Simulation summary

At the r2SCAN level, Sr₂Mo₂N₅ (Pmm2, #25) shows a volume of 15.4 Å³/atom. At the r2SCAN level, Sc₄Pt₂Ga₅ (P2/m, #10) shows a mean Bader basin volume (Sc) of 11.3 Å³, a mean Bader basin volume (Pt) of 23.6 Å³ and a mean Bader basin volume (Ga) of 21.7 Å³. At the r2SCAN level, PtAu₃Ga₂ (Cmc2₁, #36) shows an electrons per atom (filled shells, Ga 4p) of 2.3 and a band centre from the Fermi level (filled shells, Ga 4p) of -4.20 eV. According to r2SCAN, Tl-1201 (TlBa₂CuO₅) has an electrons per atom (filled shells, Tl 6s) of 1.0, a band centre from the Fermi level (filled shells, Tl 6s) of -5.00 eV, an electrons per atom (filled shells, Tl 6p) of 0.8, a band centre from the Fermi level (filled shells, Tl 6p) of -2.28 eV, an electrons per atom (filled shells, Ba 5p) of 5.9 and a band centre from the Fermi level (filled shells, Ba 5p) of -10.27 eV. At the r²SCAN+rVV10 level, C₃₂H₂₈Br₂CuN₄ (P-1, #2) shows an electron density of states mass of 11 m_e, an effective density of conduction states at 300 K of 9.1e+20 per cm³, a distance to the next conduction band of its spin of 1.76 eV, a distance to the conduction bottom of the other spin of 1.77 eV, a hole density of states mass of 9.9 m_e and an effective density of valence states at 300 K of 7.9e+20 per cm³. At the r²SCAN+rVV10 level, Cs₄RbK₃Cl₈ (R-3m, #166) shows a volume of 36.2 Å³/atom. According to r2SCAN, AgScSe₂ (R3m, #160) has a field gradient Vzz (Ag) of -7.43 ×10²¹ V/m², a field gradient's asymmetry (Ag) of 0.00, a field gradient Vzz (Sc) of -0.113 ×10²¹ V/m², a field gradient's asymmetry (Sc) of 0.00, a quadrupole coupling size (Sc) of 0.602 MHz and a highest NQR line (Sc) of 0.129 MHz. At the r²SCAN+U level, CuFe₂(PO₄)₃ (R-3c, #167) shows an energy of formation of -1.98 eV/atom. According to r2SCAN, LaNi₃Pd₂ (P6/mmm, #191) has an interband ε2 (3 eV) of 12 and an interband ε2 (5 eV) of 6.5. At the r2SCAN level, CaAgF₅ (P-1, #2) shows a net moment of 0.00 μB/atom. At the r2SCAN level, Nb₄SnB₂S (P-6m2, #187) shows a bulk modulus of 172 GPa. According to r2SCAN, FeRh₅ (C2/m, #12) has a mean Bader charge (Fe) of 0.71 e and a mean Bader charge (Rh) of -0.14 e. At the r2SCAN level, Y₄IrSe₂S (Imma, #74) shows a volume of 23.8 Å³/atom. According to r2SCAN, the Mössbauer hyperfine parameters of 99Ru in Y₃Ni₂Ru (P4/mmm, #123) has an isomer shift against Ru metal (Ru) of -0.10 mm/s, a quadrupole coupling (Ru) of 0.29 mm/s, a field gradient Vzz (Ru) of 3.70 ×10²¹ V/m² and a field gradient's asymmetry (Ru) of 0.00. At the r2SCAN level, La₂PtSn₄ (Amm2, #38) shows a mean interband ε2 from 800 to 2500 nm of 23. At the r2SCAN level, RuCuAl₂ (P4/mmm, #123) shows an electrons per atom (filled shells, Ru 4d) of 7.7, a band centre from the Fermi level (filled shells, Ru 4d) of -2.82 eV, an electrons per atom (filled shells, Cu 3d) of 9.7, a band centre from the Fermi level (filled shells, Cu 3d) of -4.12 eV, an electrons per atom (filled shells, Al 3p) of 2.2 and a band centre from the Fermi level (filled shells, Al 3p) of -4.52 eV.